DFT results

Sr2GaNbO6 (strontium gallium niobium oxide) (No. 87), electrons / HSE06 + SOC / highest power factor over relaxation time (300 K): 23 ×10¹⁰ W/(m K² s) / highest power factor over relaxation time (600 K): 50 ×10¹⁰ W/(m K² s) / highest power factor over relaxation time (900 K): 60 ×10¹⁰ W/(m K² s)
NaAlF4 (sodium aluminum fluoride) (No. 63), holes / r2SCAN + SOC / highest power factor over relaxation time (300 K): 19 ×10¹⁰ W/(m K² s) / highest power factor over relaxation time (600 K): 32 ×10¹⁰ W/(m K² s) / highest power factor over relaxation time (900 K): 40 ×10¹⁰ W/(m K² s)
LaIrO3 (Pnma), electrons / HSE06 + SOC / highest power factor over relaxation time (300 K): 16 ×10¹⁰ W/(m K² s) / highest power factor over relaxation time (600 K): 48 ×10¹⁰ W/(m K² s) / highest power factor over relaxation time (900 K): 75 ×10¹⁰ W/(m K² s)
SnHgCu2SeS3 (No. 8), holes / r2SCAN + SOC (remark: The undoped crystal's own electrons and holes change the coefficient by 10 μV/K or more up to 10¹⁹ per cm³ at 300 K, up to 10²⁰ at 600 K and up to 10²⁰ at 900 K, and the second set's often at heavier doping and lower temperature too. Those values, of which some even have their sign reversed, hang on the gap, and on giving electrons and holes the same relaxation time. r2SCAN usually makes a gap too narrow. HSE06 gives these bands a gap of 0.62 eV) / highest power factor over relaxation time (300 K): 14 ×10¹⁰ W/(m K² s) / highest power factor over relaxation time (600 K): 40 ×10¹⁰ W/(m K² s) / highest power factor over relaxation time (900 K): 64 ×10¹⁰ W/(m K² s)
ZrAlSbO6 (No. 102), electrons / r2SCAN + SOC / highest power factor over relaxation time (with a coefficient of at least 100 microvolt per K, 600 K): 15 ×10¹⁰ W/(m K² s)
Ge7Si9 (No. 6), electrons / HSE06 + SOC / highest power factor over relaxation time (with a coefficient of at least 100 microvolt per K, 300 K): 10 ×10¹⁰ W/(m K² s)
K2NaGaAs2 (potassium sodium gallium arsenide) (No. 72), holes / r2SCAN + SOC / highest power factor over relaxation time (300 K): 9.6 ×10¹⁰ W/(m K² s) / highest power factor over relaxation time (600 K): 17 ×10¹⁰ W/(m K² s) / highest power factor over relaxation time (900 K): 23 ×10¹⁰ W/(m K² s)
Zn3BeSe4 (zinc beryllium selenide) (No. 121), holes / HSE06 + SOC / highest power factor over relaxation time (with a coefficient of at least 100 microvolt per K, 600 K): 24 ×10¹⁰ W/(m K² s)
cubic CdKF3, holes / r2SCAN + SOC / highest power factor over relaxation time (300 K): 35 ×10¹⁰ W/(m K² s) / highest power factor over relaxation time (600 K): 64 ×10¹⁰ W/(m K² s) / highest power factor over relaxation time (900 K): 89 ×10¹⁰ W/(m K² s)
Rb2HgO2 (rubidium mercury oxide) (No. 139), holes / HSE06 + SOC / highest power factor over relaxation time (300 K): 17 ×10¹⁰ W/(m K² s) / highest power factor over relaxation time (600 K): 31 ×10¹⁰ W/(m K² s) / highest power factor over relaxation time (900 K): 33 ×10¹⁰ W/(m K² s)
Nd-Ag-Pb compound NdAgPb (No. 186), electrons / r2SCAN + SOC (remark: The undoped crystal's own electrons and holes change the coefficient by 10 μV/K or more up to 10²¹ per cm³ at 300 K, up to 10²¹ at 600 K and up to 10²¹ at 900 K, and the second set's often at heavier doping and lower temperature too. Those values hang on the overlap, and on giving electrons and holes the same relaxation time. r2SCAN can close a real gap. In the DFT code and without spin-orbit coupling, HSE06 gives these bands no gap) / highest power factor over relaxation time (300 K): 4.0 ×10¹⁰ W/(m K² s) / highest power factor over relaxation time (600 K): 12 ×10¹⁰ W/(m K² s) / highest power factor over relaxation time (900 K): 18 ×10¹⁰ W/(m K² s)
AuAsO3 (C2/m), holes / HSE06 + SOC / highest power factor over relaxation time (300 K): 4.1 ×10¹⁰ W/(m K² s) / highest power factor over relaxation time (600 K): 11 ×10¹⁰ W/(m K² s) / highest power factor over relaxation time (900 K): 20 ×10¹⁰ W/(m K² s)
LiErO2 (I41/amd), holes / HSE06 / highest power factor over relaxation time (300 K): 76 ×10¹⁰ W/(m K² s) / highest power factor over relaxation time (600 K): 130 ×10¹⁰ W/(m K² s) / highest power factor over relaxation time (900 K): 150 ×10¹⁰ W/(m K² s)
Au2TeS (No. 8), holes / HSE06 + SOC / highest power factor over relaxation time (300 K): 9.4 ×10¹⁰ W/(m K² s) / highest power factor over relaxation time (600 K): 26 ×10¹⁰ W/(m K² s) / highest power factor over relaxation time (900 K): 40 ×10¹⁰ W/(m K² s)
CsB3H8 (No. 63), holes / r2SCAN + SOC / highest power factor over relaxation time (300 K): 27 ×10¹⁰ W/(m K² s) / highest power factor over relaxation time (600 K): 29 ×10¹⁰ W/(m K² s) / highest power factor over relaxation time (900 K): 28 ×10¹⁰ W/(m K² s)
CuC3N3H4Br (P-1), electrons / r2SCAN + SOC / highest power factor over relaxation time (300 K): 13 ×10¹⁰ W/(m K² s) / highest power factor over relaxation time (600 K): 15 ×10¹⁰ W/(m K² s) / highest power factor over relaxation time (900 K): 16 ×10¹⁰ W/(m K² s)